Simulation summary

compound, system, method, 0 K thermochemical limit for the reaction [eV]
gas-phase dissociative ionization e⁻ + MeCpH → MeCp + H⁺ + 2 e⁻, parent molecule: 1-methylcyclopentadiene, r2SCAN-D4//ωB97X-D3(BJ), 16.80